DFT results

According to r2SCAN+rVV10, CoCp2 adsorbed on hydroxylated hexagonal La2O3(0001), with 10.0 OH per nm² (molecular adsorption, coverage 0.83 nm⁻²) (remark: one of several forms of this termination; the surface is metastable, as it has a lower form) has a shortest C(adsorbate)-La(surface) bond length of 3.49 Å, a maximum adsorption-induced Co–C bond length change of -0.069 Å, a largest Δd(C-C) on adsorption of 0.037 Å and a maximum adsorption-induced C–H bond length change of 0.010 Å.